| Compound | Space group | Case | Method | Result | experiment |
|---|---|---|---|---|---|
| lonsdaleite-type Sn | - | - | r²SCAN | formation energy per atom 0.02 eV atom⁻¹ | Sn (grey tin, Fd-3m): formation enthalpy -2.09 kJ/mol (298 K, relative to white tin) |
| CoCl2 (cobalt chloride) | I-42d, #122 | - | r²SCAN+U fit to orders | spin-wave bandwidth (total-energy mapping method) 16 meV; Curie-Weiss temperature from energy mapping -88 K; magnon velocity from energy mapping 6.2 km s⁻¹; mean-field Néel temperature T_N from energy mapping 89 K | CoCl2 (R-3m): Curie-Weiss temperature 38 K |
| K3V(O2)4 | I-42m, #121 | - | r²SCAN | formation energy per atom -1.43 eV atom⁻¹ | - |
| Li2BeH(NH2)3 | P1, #1 | - | HSE | volume 8.7 Å3/atom | - |
| pyrargyrite (Ag3SbS3) | R3c | - | r²SCAN | high-frequency dielectric constant ε∞ (r2SCAN) 7.92 | - |
| Rb2FeF6 | C2/m | - | r²SCAN+U | formation energy per atom -2.66 eV atom⁻¹ | - |
| TlLuSCl2 | Pnma, #62 | - | r²SCAN+rVV10 | formation energy per atom -2.00 eV atom⁻¹ | - |
| Ni4Al3Si2 | R-3m | - | r²SCAN | magnetic moment per atom 0.00 μB per atom | - |
| cubic perovskite CaCoH3 | - | - | r²SCAN | maximum atomic magnetic moment μ_max 1.41 μ_B; saturation magnetic polarisation Js 0.00 T; energy of the lowest non-ferromagnetic order relative to the ferromagnetic state -328.9 meV per magnetic atom | - |
| HfIrSb (hafnium iridium antimonide) | P-62m, #189 | - | rev-vdW-DF2 | volume 19.4 Å3/atom | - |
| intermetallic YZr2CuGa2 | Cmcm, #63 | - | r²SCAN | calculated density 6.51 g cm⁻³; formation energy with respect to competing phases 44 meV/atom; crystal binding energy relative to isolated atoms 4.70 eV atom⁻¹; density of states at the Fermi level 0.75 per eV per atom | - |
| intermetallic Li3La3HgTl2 | P-62m, #189 | - | r²SCAN | maximum atomic magnetic moment μ_max 0.11 μ_B; saturation magnetic polarisation Js 0.08 T; magnitude of the spin polarisation P at the Fermi energy 3 %; energy of the lowest non-ferromagnetic order relative to the ferromagnetic state 8 meV per magnetic atom | - |
| RbPt4Si4 (rubidium platinum silicide) | I4/m, #87 | - | r²SCAN | magnetic moment per atom 0.00 μB per atom | - |
| Cu(OCN)2 | C2/m, #12 | - | r²SCAN+rVV10 | formation energy per atom -0.40 eV atom⁻¹ | - |
| KAlMo2O8 (potassium aluminum molybdenum oxide) | P-3m1, #164 | - | HSE | magnetic moment per atom 0.00 μB per atom | - |
| GdFeSi (gadolinium iron silicide) | P4/nmm, #129 | double counting: fixed, kelvin: 600 | PBEsol+DMFT at 600 K with a fixed double counting | magnetic-ion share of the DMFT DOS at the gap edge where that share is smaller (0 if gapless or if a wide band sets the gap) 0.0 % | - |
| intermetallic Mn2CuAl | Fm-3m, #225 | - | r²SCAN | maximum atomic magnetic moment μ_max 3.65 μ_B; saturation magnetic polarisation Js 0.00 T; magnitude of the spin polarisation P at the Fermi energy 0.0 %; energy of the lowest non-ferromagnetic order relative to the ferromagnetic state -15 meV per magnetic atom | - |
| Ba3Rh5In | P-3m1 | - | r²SCAN | formation energy per atom -0.28 eV atom⁻¹ | - |
| Cd2Cr3RhSe8 | C2/c | - | r²SCAN | calculated density 5.92 g cm⁻³; formation energy with respect to competing phases 10 meV/atom; crystal binding energy relative to isolated atoms 3.50 eV atom⁻¹ | - |
| ReF4 (rhenium fluoride) | P2/c, #13 | - | r²SCAN+rVV10 | calculated density 6.37 g cm⁻³; formation energy with respect to competing phases 79 meV/atom; crystal binding energy relative to isolated atoms 4.44 eV atom⁻¹ | ReF4 (tetragonal): density 7.49 g/cm³ (298 K) |
| UFeSi2 | Cmcm | - | r²SCAN | maximum atomic magnetic moment μ_max 2.04 μ_B; saturation magnetic polarisation Js 0.00 T; magnitude of the spin polarisation P at the Fermi energy 0.0 % | - |
| MoF3 (molybdenum fluoride) | I4/mmm, #139 | - | r²SCAN | magnetic moment per atom 0.00 μB per atom | - |
| TlCaCl3 (thallium calcium chloride) | Pnma, #62 | - | HSE | calculated direct band gap 5.42 eV | - |
| Hg3O2Br | P-1, #2 | - | the learned potential PET-MAD, at its own relaxed structure and not DFT's | mean atomic volume of the MLFF-optimized structure 21.60 Å3/atom; ML-potential energy of formation for structures optimised with the same potential -0.377 eV atom⁻¹; formation energy with respect to competing phases, with relaxations and energies from the same ML interatomic potential 66 meV/atom | - |